When a free pair of neutral lithium and beryllium atoms (pair energy minus the sum of the isolated-atom energies, lowest state found) is calculated with scalar-relativistic LDA (remark: not checked against measurements), the pair potential V(r) at r = 1.2 Å is 5.276 eV, the pair potential V(r) at r = 1.3 Å is 3.931 eV, the pair potential V(r) at r = 1.4 Å is 2.835 eV, the pair potential V(r) at r = 1.5 Å is 1.966 eV, the pair potential V(r) at r = 1.6 Å is 1.297 eV and the pair potential V(r) at r = 1.8 Å is 0.438 eV.
When a system of two uncharged Xe atoms in free space (for the lowest-energy unrestricted determinant found) is calculated with scalar-relativistic ωB97M-V (remark: unlike r2SCAN's), the twice the total spin projection (2S_z) at 0.6 Å is 4 and the twice the total spin projection (2S_z) at 1.6 Å is 0.00.
When an O atom (of a hydroxyl; neighbours In at 2.20 Å (which has 6 O), In at 2.23 Å (6 O), In at 2.29 Å (6 O); H at 0.995 Å; 1.0 Å from the defect) at interstitial H (charge +1; as a hydroxyl; nearest metals In at 2.6 Å, In at 2.7 Å, In at 2.7 Å, In at 2.8 Å and In at 3.0 Å) in amorphous ternary oxide containing indium and zinc in a mole ratio of 5 to 1 is calculated with HSE06 on r²SCAN geometries (remark: such values missed their lab check; a learned potential made the glass), the ¹⁷O quadrupolar coupling constant C_Q is -4.15 MHz and the quadrupolar asymmetry parameter η_Q is 0.63.
When gaseous Ta(NEt)F3 (name: (ethylimido)trifluorotantalum) is calculated with ωB97X-D3(BJ), the interatomic distance d(Ta-N) is 1.747 Å, the centre-to-ligand Ta–F distance is 1.886 Å, the narrowest F–Ta–F angle is 110 °, the maximum F-Ta-F angle is 111 ° and the F–Ta–N angle is 108 °.
When an O atom (bonded to 4 Zn; 3.59 Å from the defect) at an O vacancy holding one H (charge -1; as H on metal; the missing O was bonded to 1 In and 3 Zn; nearest metals In at 1.9 Å, Zn at 1.9 Å, Zn at 2.3 Å, Zn at 2.4 Å and Zn at 3.6 Å) in amorphous In-Zn oxide (In:Zn = 1:2) is calculated with r2SCAN meta-GGA (remark: not checked against measurements; a learned potential made the glass; it may ionize in a larger cell; metals trap two of the electrons, and in HSE06 such forms are almost never as stable as charge +1; without the cell's charged background, about 0.2 eV higher per unit of positive charge; with the core hole its sign may differ), the initial-state O 1s binding energy relative to the average for oxygen in the defect-free film is 0.12 eV and the initial-state oxygen 1s core-electron binding energy minus that of the same atom without the defect is 0.01 eV.
We ran rev-vdW-DF2 on N adsorbed on free-standing single-layer h-BN (remark: not checked against measurements) and found that its binding energy of the free neutral atom to the sheet (positive if bound) is 0.54 eV.
We ran r2SCAN meta-GGA on an O atom (bonded to 2 In and 1 Ga; 2.77 Å from the defect) at an O vacancy holding one H (charge +1; as H on metal; the missing O was bonded to 2 In, 1 Ga and 1 Zn; nearest metals Ga at 1.7 Å, In at 2.1 Å, In at 2.6 Å, Zn at 2.6 Å and Ga at 3.7 Å) in amorphous In-Ga-Zn oxide (In:Ga:Zn = 1:3:2) (remark: such values missed their lab check; a learned potential made the glass) and found that its ¹⁷O quadrupolar coupling constant C_Q is 3.54 MHz and its quadrupolar asymmetry parameter η_Q is 0.71.
When the reaction HfCl4 → HfCl3* + Cl* at a full inhibitor layer of acetic acid (bound by AcOH → C2H3O2* + ½ H2; 6.8 per nm²) on bare cobalt(0001) (simulation cell cross-section 1.47 nm²) is calculated with optB88-vdW//r²SCAN+rVV10 (remark: not checked against measurements; the inhibitors move aside, over an unknown barrier), the ΔE_rxn (separated reactants → adsorbed products) is -1.15 eV.
When the transition state of the gas-phase oxidative addition Ru(dmbd)(CO)2 + Si2H6 → Ru(SiH3)2(dmbd)(CO)2 (singlet path; dmbd: 2,3-dimethylbutadiene) is calculated with ωB97X-D3(BJ), the imaginary frequency magnitude is 344 cm-1 and the sum of Hirshfeld charges on the atoms of the first reactant is 0.07 e.
We ran rev-vdW-DF2 on SiHCH3 on Si-terminated C54-TiSi2(111) and found that its Bader charge on the adsorbate (net) is -0.03 e, its work function shift on adsorption at 1 adsorbate per 1.36 nm² is -0.29 eV and its highest harmonic vibrational frequency of the adsorbate is 3035 cm-1.
When In_Si in diamond cubic Si (charge 0, spin 1/2, about Cs symmetry, nucleus: Si with 4 Si at 2.33 to 2.36 Å, 2.33 Å from the atom with the most spin) is calculated with HSE06 hybrid DFT (remark: the cell is far too small for this state), the net spin within the atom's Voronoi cell is 0.016 electrons, the l = 1 component of the spin population in the atom's PAW sphere is 0.005 electrons and the integrated d spin density inside the atomic PAW sphere is 0.002 electrons.
We ran r²SCAN+rVV10 on a free-standing ZrO2 slab (parent phase: antipolar orthorhombic Pbca, orientation: (100), cation layers: 6) (orientation given for a 10.1 × 5.3 × 5.1 Å bulk cell, each surface carrying 4 adsorbed H2O per 27 Å²) (remark: not checked against measurements) and found that its average Bader charge q of non-cation-bound H2O at the surface is 0.00 e.
When an O atom (bonded to 2 In and 2 Zn; 3.45 Å from the defect) at interstitial H (charge +1; as a hydroxyl; nearest metals Zn at 2.7 Å, In at 2.7 Å, In at 2.9 Å, Zn at 3.0 Å and In at 3.2 Å) in amorphous ternary oxide containing indium and zinc in a mole ratio of 2 to 1 is calculated with r2SCAN meta-GGA (remark: such values missed their lab check; a learned potential made the glass), the ¹⁷O quadrupolar coupling constant C_Q is 3.39 MHz and the quadrupolar asymmetry parameter η_Q is 0.18.
We ran r2SCAN meta-GGA on tetragonal BaCu6As2 (P4/mmm) (at the r2SCAN equilibrium geometry) and found that its ⟨v_F⟩ is 6.91 ×10⁵ m/s.
When Bi on Si's site in beta-MoSi2 (P6222) is calculated with HSE06 hybrid DFT, the d_min(Bi–Mo), q = 0 is 2.68 Å and the off-centre displacement of the Bi atom at charge 0 is 0.03 Å.
We ran HISS on holes self-trapped as a peroxide in the +2 charge state in amorphous indium zinc oxide (In:Zn atomic ratio 1:5) (on atoms within a few Å of an O site at the top of the valence band, originally bonded to Zn at 1.94 Å, Zn at 1.99 Å, Zn at 2.03 Å, Zn at 2.06 Å, Fermi level at the conduction band minimum, against the perfect film) (remark: a learned potential made the glass; not checked against measurements, and a related check on crystals missed; one site in one model; includes a lasting rearrangement of the glass) and found that its E^f (q = +2) is 4.06 eV.
We ran r²SCAN with half a core hole on an O atom (neighbours Zn at 1.88 Å (which has 4 O), Zn at 1.98 Å (4 O), Zn at 2.05 Å (4 O), In at 2.28 Å (6 O)) in amorphous ternary oxide containing indium and zinc in a mole ratio of 1 to 3 (quenched structure 3, no defects, broadening of 1 eV, energy axis shifted so the ZnO peak matches experiment) (remark: not checked against measurements; a learned potential made the glass) and found that its O K-edge absorption intensity at the top of peak 1 of 4 (as a cross section) is 0.84 Mb, its peak absorption cross section at the oxygen K edge (2nd peak out of 4) is 1.11 Mb, its O K-edge XANES intensity at the top of peak 3 of 4 (as a cross section) is 0.51 Mb and its cross section at the 4th of 4 maxima in the O K-edge XANES is 0.44 Mb.
When an H atom (of a hydroxyl; nearest O at 0.966 and 2.65 Å; its O has Ga at 1.89 Å (which has 4 O), Zn at 2.02 Å (4 O)) at an O vacancy holding two H (charge +2; as one H on metal and a hydroxyl; the missing O was bonded to 2 In and 1 Zn; nearest metals In at 2.0 Å, Zn at 2.5 Å, Zn at 2.8 Å, Zn at 3.7 Å and Ga at 4.0 Å) in low-density amorphous InGaZnO4 (4.75 g/cm³) is calculated with LAK on r²SCAN geometries (remark: such values missed their lab check, which had only other elements; a learned potential made the glass; includes a lasting rearrangement of the glass), the C_Q(²H) is 0.300 MHz and the quadrupolar asymmetry parameter η_Q is 0.05.
We ran RPBE-D3//r²SCAN+rVV10 on HfCl4 adsorbed on β-Si3N4(0001) with 6.0 F and 6.0 NH per nm² (coverage 0.67 per nm², intact) (remark: not checked against measurements) and found that its binding energy to the surface (negative if bound) is -0.48 eV.
When the ligand redistribution NbI5(g) + AlH(CH3)2(g) → NbHI4(g) + Al(CH3)2I(g) is calculated with transition-state theory with Eckart tunneling on ωB97M-V//ωB97X-D3(BJ) (remark: not checked against measurements; in ωB97M-V at 300 °C it's limited by collisions, so only an upper bound; overstated, as the saddle lies below the reactants), the log₁₀ of the rate coefficient in cm³ molecule⁻¹ s⁻¹ at 100 °C in the high-pressure limit is -9.5, the log₁₀ of the rate coefficient in cm³ molecule⁻¹ s⁻¹ at 200 °C in the high-pressure limit is -9.5, the log₁₀ of the rate coefficient in cm³ molecule⁻¹ s⁻¹ at 300 °C in the high-pressure limit is -9.4 and the log₁₀ of the rate coefficient in cm³ molecule⁻¹ s⁻¹ at 400 °C in the high-pressure limit is -9.4.
When a C atom (in C2H5Al; bonded to 3 H and C) of reacted AlEt3 (split into C2H5Al (on Co and Si) and 2 × C2H5 (on Si)) on bare CoSi2(111), ending in a Si-Co-Si trilayer (coverage 0.91 per nm²) is calculated with RPBE ΔSCF on r²SCAN+rVV10 geometries (remark: not checked against measurements; other products may be lower), the core-level C 1s binding-energy shift (relative to C bonded to 3 H and C in gaseous AlEt3, after adding the adsorbate-free surface's work function) is -0.84 eV.
When polar Pca2₁ HfO2 containing Mn on 6.25% of cation sites together with compensating O-site vacancies on 3.12% of O sites (fully relaxed, one Hf30Mn2O62 SQS, uniform switching through the tetragonal P4_2/nmc structure) is calculated with r²SCAN+rVV10 (remark: this method missed its lab check; real films switch at far lower fields), the E_c (intrinsic, max. path slope, forward) is 14.3 MV/cm and the intrinsic coercive field from the maximum slope of the switching path, backward is 10.3 MV/cm.
When the bond scission of adsorbed CH3NCH that gives CH3N* and CH* on the Al-terminated (110) surface of Al3Ta is calculated with optB88-vdW//rev-vdW-DF2 (remark: the same calculation in rev-vdW-DF2 missed its lab check), the reaction barrier measured from the adsorbed reactant is 0.98 eV.
When the reaction Si(OSiH3)F2-OSiH3 + CH3COOH (aq, Si-O cleavage, SiO2 cluster model) (microsolvated by 3 extra waters, 1 mol/L etchant, associative route) is calculated with ωB97M-V/SMD//B3LYP-D4 (remark: this method missed its lab check), the activation free energy at 25 °C (largest rise from the reactants or any earlier minimum) is 77.1 kJ mol⁻¹, the log10 of the per-bond transition state theory rate in s⁻¹ at 25 °C in 1 M etchant is -0.7 and the per-bond log_10(k_TST/L mol⁻¹ s⁻¹) at 25 °C in the dilute limit is -0.7.
We ran r²SCAN-D4//ωB97X-D3(BJ) on gaseous BH3(PH3) (name: trihydrido(phosphine)boron) (remark: not checked against measurements; the ion is at best metastable; a dipole-bound anion wouldn't show in this basis) and found that its adiabatic electron affinity (optimised anion fragmented but still loosely held together) is -0.07 eV.
When Va_Co in B20 CoSi is calculated with RPBE (remark: not checked against measurements), the algebraically smallest eigenvalue of P_ij, the elastic dipole tensor (positive if the crystal expands) is -4.2 eV, the intermediate eigenvalue of the elastic dipole tensor (positive for lattice expansion) is -4.2 eV and the P_1 (elastic dipole principal values ordered P_1 ≥ P_2 ≥ P_3, positive for dilatation of the crystal) is -3.3 eV.
When orthorhombic PdSi (Pnma) (0.2 at% Pd above stoichiometry) is calculated with RPBE + transition-state theory with r²SCAN vibrations (remark: the same calculation in r2SCAN missed its lab check on diffusion in compounds; a lower path may exist), the activation energy for net-transport (not tracer) diffusion of Si along the b axis at 300 °C is 0.84 eV, the log₁₀ of the b-axis Si diffusivity for net mass transport (not the tracer diffusivity) in cm²/s at 100 °C is -15.2, the log₁₀ of the b-axis Si diffusivity for net mass transport (not the tracer diffusivity) in cm²/s at 300 °C is -11.2 and the log₁₀ of the b-axis Si diffusivity for net mass transport (not the tracer diffusivity) in cm²/s at 400 °C is -10.1.
We ran r²SCAN-D4//ωB97X-D3(BJ) on the gas-phase DEA reaction C2F3 + e⁻ → C2F2⁻ + F (parent molecule: trifluorovinyl radical) (remark: not checked against measurements) and found that its thermochemical onset at 0 K is 2.70 eV.
When a nearest-neighbor N_O–N_O pair in alpha-quartz SiO2 (charge -1, spin 1/2, about C1 symmetry, nucleus: Si with 2 N at 1.64 to 1.67 Å and 2 O at 1.65 Å, 1.67 Å from the atom with the most spin) is calculated with DD-PBE0 on HSE06 geometries (remark: HSE06, which gave the structure, may spread the hole too far; the isotropic part lacks core polarization), the A_iso(²⁹Si) is 54.0 MHz and the axial component b of the ²⁹Si hyperfine tensor (A∥ = a + 2b) is 1.67 MHz.
When erbium-doped GaN, rocksalt phase, doping level 4.17% of cation sites (fully relaxed Ga46Er2N48 supercell, one special quasi-random structure) is calculated with r²SCAN+rVV10, the V per cation is 19.11 Å^3.
When rutile TiO2–SiO2 with (001) superlattice ordering (fully relaxed P-421m cell, repeat of 2 + 2 cation layers, referred to ideal rutile axes, a no longer than b) is calculated with DFT-LDA (remark: not checked against measurements), the unit-cell dimension a is 4.336 Å, the lattice constant b is 4.336 Å, the c-axis lattice constant is 2.829 Å and the volume per formula unit is 26.59 Å^3.
We ran ωB97M-V//PBE0-D3(BJ) on the gas-phase reaction BH2(OSiMe3) → BH2 + OSiMe3 (remark: not checked against measurements) and found that its BDE_298 is 641.0 kJ mol⁻¹, its reaction Gibbs free energy at 298 K and 1 bar is 593 kJ mol⁻¹, its reaction Gibbs free energy at 500 K and 1 bar is 558 kJ mol⁻¹ and its reaction Gibbs free energy at 700 K and 1 bar is 524 kJ mol⁻¹.